DFT results

| Compound | System | Functional | Remark | Result |
|---|---|---|---|---|
| a-Ga-Zn-O (Ga:Zn = 5:1) containing an O_i defect | charge -2, as an oxide ion, with O bonded to Ga at 1.91 Å, Ga at 1.98 Å, Ga at 2.04 Å, Ga at 2.12 Å | r2SCAN meta-GGA | a learned potential made the glass | highest harmonic wavenumber of the defect's atoms, with the host held 607 cm-1; Bader charge of that O -1.35 e |
| chlorine-on-oxygen substitutional defect in amorphous indium-gallium-zinc oxide (In:Ga:Zn molar ratio of 2:1:2) | charge +1, as a chloride ion, with Cl bonded to Zn at 2.27 Å, In at 2.62 Å, In at 2.69 Å | r2SCAN meta-GGA | a learned potential made the glass | highest harmonic wavenumber of the defect's atoms, with the host held 295 cm-1; Bader charge of that Cl -0.66 e |
| nitrogen substituting for oxygen in amorphous gallium zinc oxide with Ga:Zn = 2:1 | charge -1, as a nitride ion, with N bonded to Ga at 1.83 Å, Zn at 1.89 Å, Ga at 1.90 Å | r2SCAN meta-GGA | a learned potential made the glass | highest harmonic wavenumber of the defect's atoms, with the host held 792 cm-1; Bader charge of that N -1.57 e |
| interstitial O in amorphous InGaZnO4 of low density (5.53 g/cm³) | charge -2, as an oxide ion, with O bonded to Ga at 1.91 Å, Zn at 2.13 Å, In at 2.21 Å, In at 2.23 Å | r2SCAN meta-GGA | a learned potential made the glass | highest harmonic wavenumber of the defect's atoms, with the host held 573 cm-1; Bader charge of that O -1.32 e |
| fluorine-on-oxygen substitutional defect in amorphous indium-gallium-zinc oxide (In:Ga:Zn molar ratio of 1:4:1) | net charge +1, twofold-coordinated fluoride, Ga–F = 1.91 Å, In–F = 2.44 Å | r2SCAN meta-GGA | a learned potential made the glass | highest harmonic wavenumber of the defect's atoms, with the host held 383 cm-1; Bader charge of that F -0.80 e |